Simulation summary

At the DFT-r2SCAN level, MnZnTe2 (P-4m2, #115) shows a magnetic moment of 0.00 μB/atom. At the optB86b-vdW level, LaMnFePb2 (I-4m2, #119) (remark: not the ground state) shows a magnetic moment of 1.24 μB/atom. According to PBEsol+SOC, Co3Al (Pm-3m, #221) has a magnetic moment of 0.96 μB/atom. At the DFT-PBEsol level, MnFeAl4 (P4/mmm, #123) shows a magnetic moment of 0.16 μB/atom.